Within r²SCAN, K3NaCu2F9 (space group No. 164) is found to have a heat of formation of -2.52 eV per atom.
Within r²SCAN, NbV3Mn4 (space group No. 47) is found to have a heat of formation of -0.13 eV per atom.
Within r2SCAN+rVV10, Mn2PdTe6 (space group P-31m) is found to have a heat of formation of -0.36 eV per atom.
Mg2Co (space group No. 140) was studied in r²SCAN, where its heat of formation equals 0.10 eV per atom.
Within r²SCAN, GdMnB4 (space group Pbam) is found to have a heat of formation of -0.61 eV per atom.
Within r2SCAN+rVV10, CsRbMgBr4 (space group No. 11) is found to have a heat of formation of -1.90 eV per atom.
Within r²SCAN, La2Ni4AgSb3 (space group P-4m2) is found to have a heat of formation of -0.65 eV per atom.
Within r²SCAN, AgAu7Sn2Sb2 (space group No. 139) is found to have a heat of formation of -0.02 eV per atom.
Within r²SCAN, LaCu4Au8 (space group I4/mmm) is found to have a heat of formation of -0.30 eV per atom.
KScSe4 (space group No. 125) was studied in r2SCAN+rVV10, where its heat of formation equals -1.23 eV per atom.
Within r²SCAN, Eu2ZnGa (space group Fm-3m) is found to have a heat of formation of -0.42 eV per atom.
Within r²SCAN, Ba2CuSi (space group No. 38) is found to have a heat of formation of -0.29 eV per atom.
K3MnCr2Se6 (space group No. 12) was studied in r²SCAN, where its heat of formation equals -1.08 eV per atom.
HfZr2Ni2AuZn3 (space group No. 38) was studied in r²SCAN, where its heat of formation equals -0.47 eV per atom.
Within r²SCAN, Hf6CoSi2 (space group No. 189) is found to have a heat of formation of -0.53 eV per atom.
Within r²SCAN, Tl3Cd2SnF9 (space group P-3m1) is found to have a heat of formation of -2.19 eV per atom.
Sr3Cu2Si2 (space group No. 12) was studied in r²SCAN, where its heat of formation equals -0.28 eV per atom.
BaZnMnF6 (space group P312) was studied in r2SCAN+U, where its heat of formation equals -3.24 eV per atom.
Within r2SCAN+rVV10, AsOF (space group No. 14) is found to have a heat of formation of -1.75 eV per atom.
NiIrGaAl (space group No. 99) was studied in r²SCAN, where its heat of formation equals -0.62 eV per atom.
Within r²SCAN, Hf2TiFe2Pd2As4 (space group No. 6) is found to have a heat of formation of -0.70 eV per atom.
Within r²SCAN, WNi3Rh (space group No. 11) is found to have a heat of formation of -0.07 eV per atom.
Within r2SCAN+rVV10, AgSeO3 (space group No. 12) is found to have a heat of formation of -0.56 eV per atom.
Within r²SCAN, AgMgGe2O6 (space group No. 15) is found to have a heat of formation of -1.67 eV per atom.